First-principles data

* bare RuAl(110), surface Ru atom (bonded to H, 6 Al and 4 Ru, and to C of the adsorbate; 0.1 Å above the adsorbate-free surface's top heavy atom) beside reacted AlMe2(OiPr) (split into C4H10AlO (on Al and Ru) and CH3 (on Ru)), coverage 1.00 per nm²: RPBE ΔSCF on r2SCAN+rVV10 geometries (remark: its lab check passed, but had no case like this; other products may be lower) Ru 3d5/2 BE shift from the substrate signal 0.11 eV